At the HSE06 on r2SCAN geometries level, an O atom (bonded to 3 In and 1 Zn; 3.41 Å from the defect) at interstitial H (charge +1; as a hydroxyl; nearest metals Zn at 2.4 Å, In at 2.5 Å, Ga at 2.6 Å, Ga at 2.9 Å and In at 2.9 Å) in amorphous In-Ga-Zn oxide (In:Ga:Zn = 3:1:2) (remark: such values missed their lab check; a learned potential made the glass; includes a lasting rearrangement of the glass) shows a ¹⁷O C_Q of -3.18 MHz.
At the HSE06 on r2SCAN geometries level, an O atom (bonded to 2 In and 2 Zn at 2.08 to 2.21 Å) in a-InZnO (In:Zn = 1:1) (quenched sample no. 3, free of defects) (remark: such values missed their lab check; a learned potential made the glass) shows a ¹⁷O C_Q of 1.71 MHz.
At the HSE06 on r2SCAN geometries level, an O atom (bonded to 2 Ga and 1 Zn; 3.01 Å from the defect) at interstitial H (charge -1; as H on metal; nearest metals Ga at 1.6 Å, Zn at 2.1 Å, Ga at 3.2 Å, Zn at 3.4 Å and In at 3.7 Å) in low-density a-InGaZnO₄ model with ρ = 4.75 g·cm⁻³ (remark: such values missed their lab check; a learned potential made the glass; usually not the lowest form at this charge; the sign means little, as η is near 1) shows a ¹⁷O C_Q of 3.75 MHz.
According to r2SCAN with semicore states, an O atom (bonded to 1 In and 2 Ga at 1.87 to 2.08 Å) in amorphous multicomponent oxide with In, Ga and Zn cations in a mole ratio of 1:4:1 (quenched sample no. 2, free of defects) (remark: such values missed their lab check; a learned potential made the glass) has a ¹⁷O C_Q of 5.61 MHz.
At the HSE06 on r2SCAN geometries level, an O atom (bonded to 1 In and 2 Ga; 3.61 Å from the defect) at interstitial H (charge +1; as a hydroxyl; nearest metals In at 2.5 Å, In at 2.7 Å, In at 2.7 Å, In at 2.9 Å and In at 3.0 Å) in a-InGaO (In:Ga = 3:1) (remark: such values missed their lab check; a learned potential made the glass; includes a lasting rearrangement of the glass) shows a ¹⁷O C_Q of -5.09 MHz.
At the HSE06 on r2SCAN geometries level, an O atom (bonded to 1 In and 3 Zn; 2.64 Å from the defect) at interstitial H (charge -1; as a hydroxyl; nearest metals Zn at 2.2 Å, Zn at 2.3 Å, In at 2.5 Å, In at 2.6 Å and In at 2.6 Å) in a-InZnO (In:Zn = 1:3) (remark: such values missed their lab check; a learned potential made the glass; it may ionize in a larger cell; metals trap two of the electrons, and in HSE06 such forms are almost never as stable as charge +1; includes a lasting rearrangement of the glass) shows a ¹⁷O C_Q of -1.25 MHz.
At the HSE06 on r2SCAN geometries level, an O atom (bonded to 1 In and 2 Ga at 1.80 to 2.10 Å) in amorphous multicomponent oxide with In, Ga and Zn cations in a mole ratio of 2:2:1 (quenched sample no. 3, free of defects) (remark: such values missed their lab check; a learned potential made the glass) shows a ¹⁷O C_Q of 5.09 MHz.
At the LAK on r2SCAN geometries level, an O atom (neighbours Ga at 1.76 Å (which has 4 O), Ga at 1.84 Å (4 O), Ga at 2.31 Å (5 O); 2.77 Å from the defect) at an O vacancy (charge +2; the missing O was bonded to 3 Ga; nearest metals Ga at 2.1 Å, Ga at 2.4 Å, Ga at 3.0 Å, Ga at 3.2 Å and Ga at 3.5 Å) in amorphous Ga₂O₃ (remark: such values missed their lab check; a learned potential made the glass; the structure isn't a minimum in HSE06; includes a lasting rearrangement of the glass) shows a ¹⁷O C_Q of -4.38 MHz and an asymmetry ηQ of the quadrupole coupling tensor of 0.86.